Calculated properties

| Compound | Case | Theory | Remark | Result |
|---|---|---|---|---|
| short-circuited CoSi$_2$(111)/AlN(0001)/CoSi$_2$(111) capacitor with a wurtzite film and Si-terminated electrodes | t = 8 cation planes, CoSi$_2$ (C1, fluorite) strained to film, abrupt, single-domain | HSE06 band edges on the r2SCAN+rVV10 line-up | this method missed its lab check; an electrode reconstructed | n-type Schottky barrier with polarisation pointing away from the interface 2.06 eV; E$_C$ − E$_F$ at the interface that the polarisation points towards 2.53 eV; φ$_{Bp}$ at the interface where P points from the electrode into the film 3.63 eV; hole injection barrier at the electrode to which the polarization points 3.15 eV |
| a shorted capacitor of wurtzite AlN (0001) between Rh(110) electrodes | 8 cation planes thick, fcc Rh strained to fit the film, abrupt single-domain model | r2SCAN+rVV10 | the same calculation in HSE06 missed its lab check | n-type Schottky barrier with polarisation pointing away from the interface 3.59 eV; E$_C$ − E$_F$ at the interface that the polarisation points towards 2.53 eV; φ$_{Bp}$ at the interface where P points from the electrode into the film 1.30 eV; hole injection barrier at the electrode to which the polarization points 2.36 eV |
| (001)-oriented polar orthorhombic HfO$_2$ (space group Pca2_1) between short-circuited (110)-oriented tantalum electrodes | body-centred cubic Ta strained onto a film of 8 cation planes, atomically abrupt contacts, single-domain state, zero of polarisation at cubic fluorite | PBEsol with a finer k-mesh on r2SCAN+rVV10 geometries | the same calculation in HSE06 missed its lab check | n-type Schottky barrier with polarisation pointing away from the interface 1.21 eV; E$_C$ − E$_F$ at the interface that the polarisation points towards 1.63 eV; φ$_{Bp}$ at the interface where P points from the electrode into the film 3.21 eV; hole injection barrier at the electrode to which the polarization points 2.79 eV |
| wurtzite-structured AlN(0001) thin film with nitrogen-terminated MoN(0001) top and bottom electrodes shorted together | 8-cation-layer film, MoN electrodes (NiAs structure) strained to the film's lattice, monodomain, sharp interfaces | TASK on r2SCAN+rVV10 geometries | the same calculation in HSE06 missed its lab check; an electrode reconstructed | n-type Schottky barrier with polarisation pointing away from the interface 4.02 eV; E$_C$ − E$_F$ at the interface that the polarisation points towards 4.93 eV; φ$_{Bp}$ at the interface where P points from the electrode into the film 2.00 eV; hole injection barrier at the electrode to which the polarization points 1.10 eV |
| metal-ferroelectric-metal stack of (001)-oriented Pca2_1 HfO$_2$ and Co-terminated CoSi$_2$(001) at zero bias | single-domain film of 8 cation layers, abrupt interfaces, fluorite CoSi$_2$ coherently strained to the film, cubic fluorite as the polarization reference | LDA on r2SCAN+rVV10 geometries | the same calculation in HSE06 missed its lab check; the electrode is strained by up to 5.6% | n-type Schottky barrier with polarisation pointing away from the interface 1.63 eV; E$_C$ − E$_F$ at the interface that the polarisation points towards 2.74 eV; φ$_{Bp}$ at the interface where P points from the electrode into the film 2.73 eV; hole injection barrier at the electrode to which the polarization points 1.63 eV |
| ferroelectric Pca2_1 ZrO$_2$(001) film sandwiched between W-terminated WN(0001) electrodes under short-circuit conditions | 8-cation-layer monodomain film, abrupt interfaces, NiAs-type WN electrodes strained to match, cubic fluorite as the polarization reference | spin-polarized r2SCAN+rVV10 on geometries relaxed without spin | the same calculation in HSE06 missed its lab check; the electrode is strained by up to 6.8% | n-type Schottky barrier with polarisation pointing away from the interface 1.96 eV; E$_C$ − E$_F$ at the interface that the polarisation points towards 1.89 eV; φ$_{Bp}$ at the interface where P points from the electrode into the film 2.48 eV; hole injection barrier at the electrode to which the polarization points 2.54 eV |
| tetragonal-phase (P4mm) BaTiO$_3$(001) with SrO-terminated SrRuO$_3$(001) top and bottom contacts shorted together | thickness 25 cation planes, terminated by TiO$_2$, SrRuO$_3$ in the cubic perovskite structure strained to match the ferroelectric, abrupt junctions, single-domain state | PBEsol on r2SCAN+rVV10 geometries | the same calculation in HSE06 missed its lab check; a band edge is near the Fermi level in r2SCAN+rVV10, so carriers may spill into the film | n-type Schottky barrier with polarisation pointing away from the interface 0.88 eV; E$_C$ − E$_F$ at the interface that the polarisation points towards 0.06 eV; φ$_{Bp}$ at the interface where P points from the electrode into the film 0.93 eV; hole injection barrier at the electrode to which the polarization points 1.75 eV |
| tetragonal P4mm BaTiO$_3$(001) slab between two Co-terminated CoAl(001) contacts held at the same potential | 16 cation planes thick, ending in TiO2 below and BaO above, CsCl-type CoAl strained to fit the film, abrupt single-domain model, polarized away from the top interface | r2SCAN+rVV10 | the same calculation in HSE06 missed its lab check; sensitive to spin; carriers spilled into the film in r2SCAN+rVV10, so barriers and fields reflect a pinned band edge, not the interface | n-type Schottky barrier with polarisation pointing away from the interface 0.52 eV; E$_C$ − E$_F$ at the interface that the polarisation points towards -0.06 eV; φ$_{Bp}$ at the interface where P points from the electrode into the film 1.69 eV; hole injection barrier at the electrode to which the polarization points 2.28 eV |
| short-circuited Al(001)/BaTiO$_3$(001)/Al(001) capacitor with a tetragonal P4mm film | 16 cation planes thick, ending in TiO2 below and BaO above, fcc Al strained to fit the film, abrupt single-domain model, polarized toward the top interface, polarity named as it started | PBEsol with a finer k-mesh on r2SCAN+rVV10 geometries | the same calculation in HSE06 missed its lab check; the film lost most of its polarization as it relaxed; an electrode reconstructed; carriers spilled into the film in r2SCAN+rVV10, so barriers and fields reflect a pinned band edge, not the interface; rough, as the potential in the film isn't linear | n-type Schottky barrier with polarisation pointing away from the interface -0.19 eV; E$_C$ − E$_F$ at the interface that the polarisation points towards -0.59 eV; φ$_{Bp}$ at the interface where P points from the electrode into the film 1.94 eV; hole injection barrier at the electrode to which the polarization points 2.34 eV |
| a shorted capacitor of polar (Pca21) ZrO2 (001) between Ni-ended NiSi2(001) electrodes | 8 cation planes thick, fluorite-type NiSi2 strained to fit the film, abrupt single-domain model, polarization counted from cubic fluorite | RPBE on r2SCAN+rVV10 geometries | the same calculation in HSE06 missed its lab check; the electrode is strained by up to 5.8% | n-type Schottky barrier with polarisation pointing away from the interface 2.12 eV; E$_C$ − E$_F$ at the interface that the polarisation points towards 2.26 eV; φ$_{Bp}$ at the interface where P points from the electrode into the film 1.80 eV; hole injection barrier at the electrode to which the polarization points 1.66 eV |
| (111)-oriented polar orthorhombic Hf$_{0.5}$Zr$_{0.5}$O$_2$ (space group Pca2_1) between short-circuited (0001)-oriented ruthenium electrodes | hcp ruthenium strained onto a cation-ordered film of 6 cation planes, sharp-interface monodomain model, P relative to the cubic CaF₂-type structure, 1/2 hydrogen atom inserted per terminal cation at the upper interface, polarized from top to bottom | HSE06 band edges on the r2SCAN+rVV10 line-up | this method missed its lab check | n-type Schottky barrier with polarisation pointing away from the interface 2.32 eV; E$_C$ − E$_F$ at the interface that the polarisation points towards 2.45 eV; φ$_{Bp}$ at the interface where P points from the electrode into the film 3.42 eV; hole injection barrier at the electrode to which the polarization points 3.28 eV |
| short-circuited TiC(111)/AlN(0001)/TiC(111) capacitor with a wurtzite film and Ti-terminated electrodes | t$_{FE}$ = 8 cation layers, TiC (rock salt) strained to the FE, abrupt interfaces, single domain | PBEsol on r2SCAN+rVV10 geometries | the same calculation in HSE06 missed its lab check | n-type Schottky barrier with polarisation pointing away from the interface 1.72 eV; E$_C$ − E$_F$ at the interface that the polarisation points towards 2.44 eV; φ$_{Bp}$ at the interface where P points from the electrode into the film 2.52 eV; hole injection barrier at the electrode to which the polarization points 1.80 eV |
| a shorted capacitor of polar (Pca21) HfO2 (001) between Ni-ended NiSi2(001) electrodes | 8 cation planes thick, fluorite-type NiSi2 strained to fit the film, abrupt single-domain model, polarization counted from cubic fluorite | PBEsol with a finer k-mesh on r2SCAN+rVV10 geometries | the same calculation in HSE06 missed its lab check; the electrode is strained by up to 6.7% | n-type Schottky barrier with polarisation pointing away from the interface 2.50 eV; E$_C$ − E$_F$ at the interface that the polarisation points towards 2.60 eV; φ$_{Bp}$ at the interface where P points from the electrode into the film 1.90 eV; hole injection barrier at the electrode to which the polarization points 1.80 eV |
| a shorted capacitor of tetragonal (P4mm) PbTiO3 (001) between Pt(001) electrodes | 17 cation planes thick, ending in PbO, fcc Pt strained to fit the film, abrupt single-domain model, with Ca in place of all the outermost cations at its top interface, polarized away from the top interface | TASK on r2SCAN+rVV10 geometries | the same calculation in HSE06 missed its lab check | n-type Schottky barrier with polarisation pointing away from the interface 1.91 eV; E$_C$ − E$_F$ at the interface that the polarisation points towards 1.23 eV; φ$_{Bp}$ at the interface where P points from the electrode into the film 0.61 eV; hole injection barrier at the electrode to which the polarization points 1.29 eV |
| short-circuited RhAl(001)/Al$_{0.67}$Sc$_{0.33}$N(0001)/RhAl(001) capacitor with a wurtzite film and Rh-terminated electrodes | RhAl of CsCl structure type constrained to the film's in-plane cell, ordered alloy 8 cationic layers thick with minority cations along zigzag chains, one domain, sharp interfaces | r2SCAN+rVV10 | the same calculation in HSE06 missed its lab check; the electrode is strained by up to 5.3% | n-type Schottky barrier with polarisation pointing away from the interface 1.86 eV; E$_C$ − E$_F$ at the interface that the polarisation points towards 0.92 eV; φ$_{Bp}$ at the interface where P points from the electrode into the film 1.19 eV; hole injection barrier at the electrode to which the polarization points 2.13 eV |
| a shorted capacitor of polar (Pca21) HfO2 (001) between B-ended ZrB2(0001) electrodes | 8 cation planes thick, AlB2-type ZrB2 strained to fit the film, abrupt single-domain model, polarization counted from cubic fluorite | PBEsol on r2SCAN+rVV10 geometries | the same calculation in HSE06 missed its lab check | n-type Schottky barrier with polarisation pointing away from the interface 2.15 eV; E$_C$ − E$_F$ at the interface that the polarisation points towards 2.83 eV; φ$_{Bp}$ at the interface where P points from the electrode into the film 2.35 eV; hole injection barrier at the electrode to which the polarization points 1.66 eV |
| wurtzite-structured Al$_{0.75}$Sc$_{0.25}$N(0001) thin film with boron-terminated TiB$_2$(0001) top and bottom electrodes shorted together | TiB$_2$ of AlB$_2$ structure type constrained to the film's in-plane cell, ordered alloy 8 cationic layers thick with minority cations along zigzag chains, one domain, sharp interfaces | HSE06 band edges on the r2SCAN+rVV10 line-up | this method missed its lab check; the electrode is strained by up to 6.8% | n-type Schottky barrier with polarisation pointing away from the interface 1.68 eV; E$_C$ − E$_F$ at the interface that the polarisation points towards 3.00 eV; φ$_{Bp}$ at the interface where P points from the electrode into the film 3.54 eV; hole injection barrier at the electrode to which the polarization points 2.22 eV |
| (001)-oriented polar orthorhombic Hf$_{0.5}$Zr$_{0.5}$O$_2$ (space group Pca2_1) between short-circuited (110)-oriented molybdenum electrodes | 8 cation planes thick, ordered alloy, bcc Mo strained to fit the film, abrupt single-domain model, polarization counted from cubic fluorite, with 1/2 O removed and 1/2 N added for each outermost cation at its top interface, polarized away from the top interface | RPBE on r2SCAN+rVV10 geometries | the same calculation in HSE06 missed its lab check | n-type Schottky barrier with polarisation pointing away from the interface 1.34 eV; E$_C$ − E$_F$ at the interface that the polarisation points towards 1.26 eV; φ$_{Bp}$ at the interface where P points from the electrode into the film 2.82 eV; hole injection barrier at the electrode to which the polarization points 2.89 eV |
| a shorted capacitor of wurtzite Al0.75Y0.25N (0001) between Ta-ended TaN(111) electrodes | 8 cation planes thick, ordered alloy with zigzag chains of the rarer cation, rock-salt TaN strained to fit the film, abrupt single-domain model | TASK on r2SCAN+rVV10 geometries | the same calculation in HSE06 missed its lab check; the electrode is strained by up to 7.8%; an electrode reconstructed | n-type Schottky barrier with polarisation pointing away from the interface 1.71 eV; E$_C$ − E$_F$ at the interface that the polarisation points towards 2.11 eV; φ$_{Bp}$ at the interface where P points from the electrode into the film 2.60 eV; hole injection barrier at the electrode to which the polarization points 2.20 eV |
| (001) slab of ZrO$_2$ in the polar orthorhombic Pca2_1 phase between the VO$_2$ faces of shorted SrVO$_3$(001) electrodes | 8 cation planes thick, cubic perovskite SrVO3 strained to fit the film, abrupt single-domain model, polarization counted from cubic fluorite | HSE06 band edges on the r2SCAN+rVV10 line-up | this method missed its lab check; the electrode is strained by up to 6.3%; an electrode reconstructed; sensitive to spin | n-type Schottky barrier with polarisation pointing away from the interface 1.75 eV; E$_C$ − E$_F$ at the interface that the polarisation points towards 2.83 eV; φ$_{Bp}$ at the interface where P points from the electrode into the film 3.81 eV; hole injection barrier at the electrode to which the polarization points 2.73 eV |
| wurtzite AlN(0001) thin film sandwiched between TiN(110) electrodes under short-circuit conditions | t$_{FE}$ = 8 cation layers, TiN (rock salt) strained to the FE, abrupt interfaces, single domain | PBEsol on r2SCAN+rVV10 geometries | the same calculation in HSE06 missed its lab check; the electrode is strained by up to 6.0% | n-type Schottky barrier with polarisation pointing away from the interface 3.05 eV; E$_C$ − E$_F$ at the interface that the polarisation points towards 1.67 eV; φ$_{Bp}$ at the interface where P points from the electrode into the film 1.13 eV; hole injection barrier at the electrode to which the polarization points 2.51 eV |
| tetragonal P4mm PbTiO$_3$(001) slab between two Ru-terminated RuAl(001) contacts held at the same potential | thickness 17 cation planes, terminated by PbO, RuAl in the CsCl structure strained to match the ferroelectric, abrupt junctions, single-domain state | PBEsol on r2SCAN+rVV10 geometries | the same calculation in HSE06 missed its lab check; the electrode is strained by up to 8.0% | n-type Schottky barrier with polarisation pointing away from the interface 0.32 eV; E$_C$ − E$_F$ at the interface that the polarisation points towards 0.45 eV; φ$_{Bp}$ at the interface where P points from the electrode into the film 1.39 eV; hole injection barrier at the electrode to which the polarization points 1.26 eV |
| a shorted capacitor of tetragonal (P4mm) BaTiO3 (001) between Pt(001) electrodes | 17 cation planes thick, ending in BaO, at -3% biaxial strain, fcc Pt strained to fit the film, single domain | spin-polarized r2SCAN+rVV10 on geometries relaxed without spin | the same calculation in HSE06 missed its lab check; an interface reacted | n-type Schottky barrier with polarisation pointing away from the interface 0.51 eV; E$_C$ − E$_F$ at the interface that the polarisation points towards 0.81 eV; φ$_{Bp}$ at the interface where P points from the electrode into the film 1.81 eV; hole injection barrier at the electrode to which the polarization points 1.50 eV |
| short-circuited Ru(0001)/wurtzite ZnO(0001)/Ru(0001) capacitor | 8 cation planes thick, hcp Ru strained to fit the film, abrupt single-domain model | HSE06 band edges on the r2SCAN+rVV10 line-up | this method missed its lab check; carriers spilled into the film in r2SCAN+rVV10, so barriers and fields reflect a pinned band edge, not the interface | n-type Schottky barrier with polarisation pointing away from the interface -0.30 eV; E$_C$ − E$_F$ at the interface that the polarisation points towards 0.77 eV; φ$_{Bp}$ at the interface where P points from the electrode into the film 2.85 eV; hole injection barrier at the electrode to which the polarization points 1.78 eV |
| ferroelectric Pca2_1 HfO$_2$(001) film sandwiched between N-terminated ZrN(111) electrodes under short-circuit conditions | 8-cation-layer film, NaCl-type ZrN coherently strained to it, single domain, atomically abrupt interfaces, cubic fluorite as the polarization reference | r2SCAN+rVV10 | the same calculation in HSE06 missed its lab check; the electrode is strained by up to 6.9%; an electrode reconstructed | n-type Schottky barrier with polarisation pointing away from the interface 2.59 eV; E$_C$ − E$_F$ at the interface that the polarisation points towards 3.79 eV; φ$_{Bp}$ at the interface where P points from the electrode into the film 2.45 eV; hole injection barrier at the electrode to which the polarization points 1.24 eV |
| tetragonal P4mm BaTiO$_3$(001) slab between two Ru-terminated RuAl(001) contacts held at the same potential | thickness 17 cation planes, terminated by TiO$_2$, RuAl in the CsCl structure strained to match the ferroelectric, abrupt junctions, single-domain state | LDA on r2SCAN+rVV10 geometries | the same calculation in HSE06 missed its lab check; the electrode is strained by up to 5.9%; carriers spilled into the film in r2SCAN+rVV10, so barriers and fields reflect a pinned band edge, not the interface | n-type Schottky barrier with polarisation pointing away from the interface 0.42 eV; E$_C$ − E$_F$ at the interface that the polarisation points towards -0.18 eV; φ$_{Bp}$ at the interface where P points from the electrode into the film 1.34 eV; hole injection barrier at the electrode to which the polarization points 1.94 eV |
| (001)-oriented polar orthorhombic HfO$_2$ (space group Pca2_1) between short-circuited (0001)-oriented hafnium electrodes | 8 cation monolayers, misfit taken up by straining the hcp Hf, atomically abrupt interfaces, no domain walls, polarization referred to the cubic fluorite structure | LDA on r2SCAN+rVV10 geometries | the same calculation in HSE06 missed its lab check; the electrode is strained by up to 5.6% | n-type Schottky barrier with polarisation pointing away from the interface 0.97 eV; E$_C$ − E$_F$ at the interface that the polarisation points towards 1.39 eV; φ$_{Bp}$ at the interface where P points from the electrode into the film 3.35 eV; hole injection barrier at the electrode to which the polarization points 2.94 eV |
| metal–insulator–metal stack (P42/nmc HfO$_2$ (100) film, TiN (111) electrodes with Ti termination, short-circuited) | 8 cation planes thick, clamped to the polar phase's lattice, pseudocubic indices, fourfold axis in the plane along the polar phase's long axis, rock-salt TiN strained to fit the film, abrupt single-domain model | PBEsol on r2SCAN+rVV10 geometries | the same calculation in HSE06 missed its lab check | n-type Schottky barrier height Φ$_{Bn}$ (mean of the two interfaces) 0.63 eV; average p-type Schottky barrier height of the two interfaces 3.89 eV |
| ferroelectric Pca2_1 Hf$_{0.5}$Zr$_{0.5}$O$_2$(111) film sandwiched between Mo-terminated MoN(0001) electrodes under short-circuit conditions | idealized single-domain stack with sharp interfaces, ordered alloy film of 6 cation planes, its in-plane lattice imposed on MoN (NiAs prototype), polarization taken as the change from cubic fluorite | PBEsol on r2SCAN+rVV10 geometries | the same calculation in HSE06 missed its lab check; the electrode is strained by up to 5.4% | n-type Schottky barrier with polarisation pointing away from the interface 1.20 eV; E$_C$ − E$_F$ at the interface that the polarisation points towards 0.97 eV; φ$_{Bp}$ at the interface where P points from the electrode into the film 2.81 eV; hole injection barrier at the electrode to which the polarization points 3.05 eV |
| a shorted capacitor of wurtzite ZnO (0001) between Au(111) electrodes | 8 cation planes thick, fcc Au strained to fit the film, abrupt single-domain model | LDA on r2SCAN+rVV10 geometries | the same calculation in HSE06 missed its lab check; an electrode reconstructed; carriers spilled into the film in r2SCAN+rVV10, so barriers and fields reflect a pinned band edge, not the interface | n-type Schottky barrier with polarisation pointing away from the interface 0.21 eV; E$_C$ − E$_F$ at the interface that the polarisation points towards -0.25 eV; φ$_{Bp}$ at the interface where P points from the electrode into the film 0.55 eV; hole injection barrier at the electrode to which the polarization points 1.01 eV |
| a shorted capacitor of tetragonal (P4mm) BaTiO3 (001) between TiN(001) electrodes | 16 cation planes thick, ending in TiO2 below and BaO above, rock-salt TiN strained to fit the film, abrupt single-domain model, polarized toward the top interface | LDA on r2SCAN+rVV10 geometries | the same calculation in HSE06 missed its lab check; the electrode is strained by up to 6.1%; carriers spilled into the film in r2SCAN+rVV10, so barriers and fields reflect a pinned band edge, not the interface | n-type Schottky barrier with polarisation pointing away from the interface -0.06 eV; E$_C$ − E$_F$ at the interface that the polarisation points towards -0.24 eV; φ$_{Bp}$ at the interface where P points from the electrode into the film 1.83 eV; hole injection barrier at the electrode to which the polarization points 2.01 eV |
| tetragonal-phase (P4mm) PbTiO$_3$(001) with SrO-terminated SrMoO$_3$(001) top and bottom contacts shorted together | thickness 17 cation planes, terminated by TiO$_2$, SrMoO$_3$ in the cubic perovskite structure strained to match the ferroelectric, abrupt junctions, single-domain state | PBEsol with a finer k-mesh on r2SCAN+rVV10 geometries | the same calculation in HSE06 missed its lab check; sensitive to the k-mesh; carriers spilled into the film in r2SCAN+rVV10, so barriers and fields reflect a pinned band edge, not the interface | n-type Schottky barrier with polarisation pointing away from the interface 0.54 eV; E$_C$ − E$_F$ at the interface that the polarisation points towards -0.57 eV; φ$_{Bp}$ at the interface where P points from the electrode into the film 1.07 eV; hole injection barrier at the electrode to which the polarization points 2.18 eV |